First-principles data

We ran r2SCAN+rVV10 on 1L-ZrS2/1L-HfS3 and found that its binding energy is 15.1 meV/Å², its spacing is 3.36 Å and its interface dipole is 0.113 eV.